Simulation summary

formula & symmetry & case & method & remark & A_iso(¹⁷⁷Hf) [MHz] & ¹⁷⁷Hf anisotropic hyperfine parameter b (A∥ = a + 2b) [MHz] \\
\hline
monoclinic HfO2 & P21/c & Sn on Hf's site next to Y on Hf's site, charge 0, spin 1/2, about C1 symmetry, nucleus: Hf with 7 O at 2.00 to 2.32 Å, 2.16 Å from the atom with the most spin & r2SCAN on HSE06 geometries & the isotropic part lacks core polarization & -20.3 & 1.12 \\
HZO & Pc, No. 7 & pair made of an Al dopant on a Zr site and an Y dopant on a Hf site, polar orthorhombic phase, Hf and Zr in alternate (001) planes, charge -1, spin 1/2, about C1 symmetry, nucleus: Hf with 7 O at 2.01 to 2.29 Å, 3.22 Å from the atom with the most spin & PBEsol on HSE06 geometries & this charge is never the stable one; the isotropic part lacks core polarization & -2.40 & 0.16 \\